With PBEsol + Boltzmann transport with a constant mean free path, we obtain for SrHg3 (P63/mmc) (r2SCAN structure) (remark: not checked against measurements) a transverse orbital magnetoresistance Δρ/ρ (averaged over three axes, with field times mean free path at 100 T nm) of 5.2 %, a transverse orbital magnetoresistance Δρ/ρ (averaged over three axes, with field times mean free path at 1000 T nm) of 87 %, a longitudinal orbital magnetoresistance Δρ/ρ (averaged over three axes, with field times mean free path at 100 T nm) of 2.9 % and a longitudinal orbital magnetoresistance Δρ/ρ (averaged over three axes, with field times mean free path at 1000 T nm) of 39 %. Calculations on an O atom (bonded to 4 Zn; 3.00 Å from the defect) at an O vacancy (charge 0; the missing O was bonded to 4 Zn; nearest metals Zn at 1.5 Å, Zn at 1.8 Å, Zn at 2.0 Å, Zn at 2.4 Å and Zn at 3.2 Å) in amorphous In-Zn oxide (In:Zn = 1:5) with r2SCAN meta-GGA (remark: such values missed their lab check; a learned potential made the glass) yield a quadrupole coupling C_Q of ¹⁷O of 2.18 MHz and a field-gradient asymmetry η of 0.86. With r2SCAN on r2SCAN+rVV10 geometries, we obtain for an F atom (bonded to 2 Rh of the surface) of reacted ClF3 (split into Cl (on Rh) and 3 × F (on Rh)) on clean Rh(111) surface (at a coverage of 1.01/nm²) (remark: other products may be lower) a Bader charge of F (ground state) of -0.61 e, a Bader charge of F (with the core hole, counting its charge) of -0.03 e and an adsorbate's gain of Bader electrons with the core hole (which overstates the charge transfer) of 0.47. Calculations on an O atom (bonded to 2 In and 2 Zn at 2.03 to 2.18 Å) in amorphous In-Ga-Zn oxide (In:Ga:Zn = 5:1:6) (defect-free, quenched sample 3) with HSE06 on r2SCAN geometries (remark: such values missed their lab check; a learned potential made the glass) yield a quadrupole coupling C_Q of ¹⁷O of 3.24 MHz. Calculations on the gas-phase reaction PMe3 → PMe2 + Me with PBE0-D3(BJ) yield a P-C distance to the leaving ligand in the reactant of 1.839 Å, a total Wiberg-Mayer bond order to the leaving ligand of 0.98, a relaxed force constant of the bond that breaks of 291 N/m, a Bader charge on the leaving ligand in the reactant of -0.52 e and an electronic dissociation energy to unrelaxed fragments of 352 kJ/mol. Calculations on a 5-layer stack of BN in Ab Bc Cb Ba Ab stacking (stacking notation starts at the bottom, capitals mark anions) with rev-vdW-DF2 (remark: not checked against measurements) yield a spacing between the facing atomic planes of layers 1 and 2 (from the bottom) of 3.273 Å, a spacing between the facing atomic planes of layers 2 and 3 (from the bottom) of 3.275 Å, a spacing between the facing atomic planes of layers 3 and 4 (from the bottom) of 3.259 Å and a spacing between the facing atomic planes of layers 4 and 5 (from the bottom) of 3.288 Å. With r2SCAN meta-GGA, we obtain for Pb at the Σ7 (321)[-111] symmetric tilt grain boundary in fcc Al (substituting for Al 1.8 Å from the boundary plane, one solute atom per 1.19 nm²) (remark: this method missed its lab check; the solute relaxes over 1 Å off that site) a segregation energy from a substitutional site in bulk Al (negative if bound) of -0.85 eV. Calculations on an O atom (bonded to 1 In and 2 Ga; 2.94 Å from the defect) at an O vacancy (charge 0; the missing O was bonded to 1 In and 2 Ga; nearest metals Ga at 1.5 Å, Ga at 1.5 Å, In at 2.3 Å, Ga at 2.7 Å and Ga at 3.5 Å) in amorphous In-Ga-Zn oxide (In:Ga:Zn = 2:3:1) with r2SCAN meta-GGA (remark: such values missed their lab check; a learned potential made the glass) yield a quadrupole coupling C_Q of ¹⁷O of 4.41 MHz and a field-gradient asymmetry η of 0.49. Calculations on detachment of the C(CH2)CHCHCHCH ring from Ir(cyclo[C(CH2)CHCHCHCH])* on Ir(111), with both the ring and Ir remaining adsorbed with RPBE//rev-vdW-DF2 yield an activation barrier from the adsorbed reactant of 1.66 eV. With r2SCAN + Landauer transport, we obtain for C at the asymmetric 33.6° grain boundary (-2 -13 5)/(-3 -3 2) (Σ33) in bcc Mo (minimum-energy arrangement found, solute density 1.43 atoms nm⁻²) (remark: this method missed its lab check on pure metals' clean boundaries) a specific resistance added to the clean boundary's of 0.047 fΩ m², a specific resistance of 0.885 fΩ m², a mean electron reflection probability (incident from the (-2 -13 5) grain) of 52.1 %, a mean electron reflection probability (incident from the (-3 -3 2) grain) of 51.5 % and a Landauer conductance per area of 0.5852 ×10¹⁵ S/m². With HSE06 ΔSCF on r2SCAN+rVV10 geometries, we obtain for bare zinc-blende ZnS(110) (remark: its lab check passed, but had no case like this; its calibration, in a metal, may not carry over) a core-level Zn 2p3/2 binding energy (interior line, about 4 Å deep, from the vacuum level, calibrated to one measured line) of 1027.37 eV. With PBE0-D3(BJ), we obtain for the gas-phase reaction HfCl3(NiPr2) → HfHCl3 + iPrN=CMe2 a magnitude of the transition state's imaginary frequency of 109 cm-1, a C-H distance in the transition state (breaking bond) of 2.081 Å, a Hf-N distance in the transition state (breaking bond) of 2.283 Å and a Hf-H distance in the transition state (forming bond) of 1.876 Å. With r2SCAN meta-GGA, we obtain for hydrogen-occupied oxygen vacancy (one H) in a-In-Ga-Zn-O, metal atomic ratio In:Ga:Zn = 3:1:1 (Ga–H configuration (1.58 Å), 2.61 Å between H and the closest O, charge state q = +1) (remark: a learned potential made the glass; this method's wavenumbers just missed their lab check) a highest harmonic wavenumber of H of 1769 cm-1 and a Bader charge of H of -0.41 e. Calculations on a bilayer of H-WSTe (Te-W-S from the bottom) on WSe2 sliding from AbA BaB to AbA CbC stacking (stacking order: bottom → top, anions: uppercase, in-plane lattices: strained to match) with optB86b-vdW (remark: not checked against measurements; sensitive to the choice of valence shells) yield an interlayer binding energy (in AbA BaB stacking) of 26.42 meV/Å², a sliding barrier (out of AbA BaB stacking) of 40.54 meV per unit cell, a sliding barrier per area (out of AbA BaB stacking) of 4.248 meV/Å², a sliding barrier (out of AbA CbC stacking) of 0.96 meV per unit cell and a peak interlayer shear stress (out of AbA BaB stacking) of 790 MPa. With HSE06 hybrid DFT, we obtain for Ti_i in monoclinic hafnium dioxide (M_tot = 1 μ_B at q = +1, M_tot = 0 μ_B at q = 0) (remark: the spin is unsure; such energies were too low in their lab check) a vertical photoionization energy (electron release from charge 0) of 1.59 eV. Calculations on an MFM capacitor at V = 0 (film: Pca21 ZrO2 (001), both electrodes: W (110)) (8 cation planes thick, bcc W strained to fit the film, abrupt single-domain model, polarization counted from cubic fluorite, planes counted from the interface that the polarization points away from) with r2SCAN+rVV10 (remark: not checked against measurements) yield a mean cation Bader charge in cation plane 1 of 2.46 e, a mean cation Bader charge in cation plane 2 of 2.68 e, a mean cation Bader charge in cation plane 3 of 2.68 e, a mean cation Bader charge in cation plane 4 of 2.68 e, a mean cation Bader charge in cation plane 5 of 2.68 e and a mean cation Bader charge in cation plane 6 of 2.68 e.